First-principles data

Zr2SnGeO8 (space group I-42m, tetragonal) by PBE -> average volume per atom 11.3 Å³/atom